{"formula": "α-cristobalite SiO2(101) with 4.9 single silanols per nm²", "case": "band of the Si-O stretch of OH bonded to Si (mixed with the motion of the slab's own bonds; bend of OH bonded to Ge; 6 modes per cell) at the reacting site before the step Ge-O-H* + HfCl4 → Ge-O-HfCl3* + HCl (earlier: GeCl4 binds at O-H and loses Cl as HCl, then H2O replaces the grafted group's Cl with OH, releasing HCl (three times)), 1.6 nm² cell", "xc": "GGA-PBEsol", "remark": "not checked against measurements; rough, from few k-points", "IR intensity per cell summed over both in-plane directions [km/mol]": 720}